DFT results

1. sodalite-type Li$_{4}$Be$_{3}$(AsO$_{4}$)$_{3}$Cl: r2SCAN meta-GGA elastic constant C$_{11}$ 104 GPa, elastic constant C$_{12}$ 47.3 GPa, elastic constant C$_{44}$ 48.4 GPa